DFT results

With r2SCAN+rVV10, we obtain for I41/a BaWO4(001) on P4mm PbTiO3(100) a work of separation per unit area of 1.16 J/m2, a shortest distance across the interface of 2.15 angstrom and an interface dipole potential step ΔV of -0.306 eV.
Calculations on P63/mmc Mg(0001) on R-3c LaAlO3(0001) with r2SCAN+rVV10 (remark: this method failed a lab check: work of separation) yield a work of separation per unit area of 0.669 J/m2.
Calculations on FeSe2(010) grown on ZnPdF6(01-12) with r2SCAN+rVV10 yield a work of separation per unit area of 0.993 J/m2, a shortest distance across the interface of 1.89 angstrom and an interface dipole potential step ΔV of -2.91 eV.
With r2SCAN+rVV10, we obtain for TiRu(111) grown on Bi2Te3(0001) a shortest distance across the interface of 2.77 angstrom and an interface dipole potential step ΔV of -0.0657 eV.
With r2SCAN+rVV10 with HSE06 band edges, we obtain for P63/mmc SrAgP(0001) on P63/mmc MoSe2(0001) a valence band offset (SrAgP relative to MoSe2) of 1.20 eV and a conduction band offset (SrAgP relative to MoSe2) of 0.741 eV.
Calculations on the SiGe(110)/Ga2Te5(101) interface with r2SCAN+rVV10 with HSE06 band edges yield a valence band offset (SiGe relative to Ga2Te5) of 0.772 eV and a conduction band offset (SiGe relative to Ga2Te5) of 0.285 eV.
Calculations on the Cs2S3(110)/SnSe2(0001) interface with r2SCAN+rVV10 with HSE06 band edges yield a valence band offset (Cs2S3 relative to SnSe2) of 0.649 eV and a conduction band offset (Cs2S3 relative to SnSe2) of 1.80 eV.
Calculations on monoclinic Ti6AlSn in P21/m, monoclinic with r²SCAN yield a net spin moment of 0.00 μ_B/atom.
Calculations on P63/mmc Hf(0001) on P-421c Pd4S(100) with r2SCAN+rVV10 yield a work of separation per unit area of 5.12 J/m2, a shortest distance across the interface of 2.57 angstrom and a contact potential difference V_CPD of -0.253 eV.
Calculations on Re(0001) grown on BiNbO4(010) with r2SCAN+rVV10 (remark: this method failed a lab check: work of separation) yield a work of separation per unit area of 0.876 J/m2.
With r²SCAN, we obtain for an In contact on AlGaAs2(001) a γ_int of 0.275 J/m2.
Calculations on hexagonal Tm10In3Bi3 in P-62m, hexagonal with r²SCAN yield a bulk elastic modulus of 66 GPa.